HSE06 predicts that arsenic on the molybdenum site in 2H-molybdenum disulfide (remark: this method missed its lab check) has a highest stable charge q of 0.00 e.
r²SCAN+rVV10 with HSE06 band edges predicts that Li on Cd's site in wurtzite CdS [P63mc] (remark: a further charge may be stable; this method missed its lab check) has a highest stable charge q of 1 e and a lower limit of the stable charge states of -1 e.
HSE06 predicts that selenium on the oxygen site in anatase titanium dioxide (remark: a further charge may be stable) has a highest stable charge q of 6 e and a lower limit of the stable charge states of 0.00 e.
DD-RSH-CAM gives Na on Al's site in MgAl2O4 spinel [Fd-3m] a highest stable charge q of 2 e and a lower limit of the stable charge states of -2 e.
DD-RSH-CAM gives carbon on the niobium site in trigonal lithium niobate (remark: this method missed its lab check) a highest stable charge q of 3 e and a lower limit of the stable charge states of -1 e.
r²SCAN+rVV10 with HSE06 band edges gives fluorine on the selenium site in 2H-molybdenum diselenide [P6_3/mmc, #194] (remark: this method missed its lab check) a highest stable charge q of 1 e.
DD-RSH-CAM gives the titanium interstitial in B-tantalum pentoxide (remark: a lower state may be missing; a further charge may be stable; this method missed its lab check) a highest stable charge q of 4 e.
HSE06 gives the carbon interstitial in gallium arsenide (GaAs) (remark: a lower state may be missing; this method missed its lab check) a highest stable charge q of 1 e and a lower limit of the stable charge states of -1 e.
HSE06 gives tantalum on the gallium site in rhombohedral indium gallium zinc oxide (ZnInGaO4) [R3m, #160] (remark: a further charge may be stable) a highest stable charge q of 2 e and a lower limit of the stable charge states of 0.00 e.
r²SCAN with HSE06 band edges gives lithium on the zirconium site in ferroelectric orthorhombic zirconia (remark: a further charge may be stable) a highest stable charge q of 1 e and a lower limit of the stable charge states of -3 e.
r²SCAN+rVV10 with HSE06 band edges predicts that interstitial Na in trigonal Te [P3121] (remark: a lower state may be missing; this method missed its lab check) has a highest stable charge q of 1 e and a lower limit of the stable charge states of 0.00 e.
DD-RSH-CAM predicts that F on C's site in C [Fd-3m] (remark: a further charge may be stable) has a highest stable charge q of 1 e.
HSE06 predicts that phosphorus on the scandium site in monoclinic ScAl7N8 [Cm, #8] (chemically ordered alloy) (remark: a further charge may be stable) has a highest stable charge q of 2 e and a lower limit of the stable charge states of 0.00 e.
DD-RSH-CAM predicts that arsenic on the oxygen site in cubic dysprosium oxide (Dy2O3) [Ia-3, #206] (remark: a further charge may be stable; this method missed its lab check) has a highest stable charge q of 5 e and a lower limit of the stable charge states of -1 e.
r²SCAN with HSE06 band edges predicts that the carbon interstitial in ferroelectric lithium tantalate (remark: a lower state may be missing) has a highest stable charge q of 4 e and a lower limit of the stable charge states of -2 e.
r²SCAN+rVV10 with HSE06 band edges gives hafnium on the indium site in indium antimonide (InSb) (remark: this method missed its lab check) a highest stable charge q of 1 e and a lower limit of the stable charge states of 0.00 e.